First-principles data

PBEsol+D3 run on hexagonal diamond (C), at p = 6 GPa finished: average electron effective mass = 0.37 m_0 [experiment: C (diamond, Fd-3m) at ambient pressure: electron mass 0.386 m_e (single crystal, conductivity, time-resolved cyclotron resonance)]
DFT (PBEsol) run on rhombohedral HfFe2SrO6 [R32] finished: V/N = 11 Å^3/atom
DFT (PBE) run on BaAl2ZrSe6 [I-42m] finished: formation energy from the elements = -1.0 eV per atom
WC run on NiB [P63/mmc], +1% biaxial strain in the (0001) plane finished: density of states within about 0.2 eV of the Fermi energy = 0.551 states/eV per atom, avg. Fermi velocity v_F = 3.842 10⁵ m/s